Computed values

HSE run on GeSSe, sheet, both in-plane lattice constants changed by +4% (remark: doubtful) finished: valence band maximum below the vacuum level = 7.00 eV
r²SCAN+D3(BJ) run on Bi₄Te₃Se₃, sheet, both in-plane lattice constants changed by +2.25% finished: valence band maximum below the vacuum level = 5.99 eV
GGA-PBEsol run on WMoS₂Se₂, sheet finished: valence band maximum below the vacuum level = 5.51 eV
r²SCAN run on tin diselenide, sheet, both in-plane lattice constants changed by +6% finished: valence band maximum below the vacuum level = 6.72 eV
r²SCAN run on Al2SeS, sheet, +0.75% biaxial strain in its plane finished: valence band maximum below the vacuum level = 6.27 eV
HSE03 run on indium gallium sulfide InGaS₃, sheet (remark: doubtful) finished: valence band maximum below the vacuum level = 7.37 eV
PBE+D2 run on ZrMo2O8, sheet finished: valence band maximum below the vacuum level = 8.80 eV
WC run on As6SSe4Te4, sheet, on the lattice of Sb6SSe4Te4 (remark: doubtful: a control may not isolate what it is meant to, or may not be quite as described) finished: valence band maximum below the vacuum level = 5.51 eV
GGA-PBE run on GeSb2SeTe3, sheet, +1% uniaxial strain along a shortest lattice vector (remark: doubtful) finished: valence band maximum below the vacuum level = 4.94 eV
rev-vdW-DF2 run on Sn₂SSe, sheet, uniaxial strain ε_xx = +1.2%, x ∥ shortest lattice vector (remark: doubtful) finished: valence band maximum below the vacuum level = 4.53 eV
rev-vdW-DF2 run on MoSe2, sheet, +1% uniaxial strain along a shortest lattice vector finished: valence band maximum below the vacuum level = 5.47 eV
DFT-LDA run on Sn₂S₃Se, sheet (remark: doubtful) finished: valence band maximum below the vacuum level = 6.49 eV
HSE run on zirconium tin sulfide ZrSnS₄, sheet finished: valence band maximum below the vacuum level = 7.13 eV
r²SCAN+D3(BJ) run on GaSe, sheet finished: valence band maximum below the vacuum level = 6.09 eV
PW91 run on GeBiInTe₄, sheet, uniaxial strain ε_xx = -1.2%, x ∥ shortest lattice vector (remark: doubtful: the cells may differ in a second way, such as a distortion that only some of them made, so their differences needn't come from the stated change) finished: valence band maximum below the vacuum level = 5.01 eV
r²SCAN run on Sn₅S₉Se, sheet, both in-plane lattice constants changed by +1% (remark: doubtful) finished: valence band maximum below the vacuum level = 6.77 eV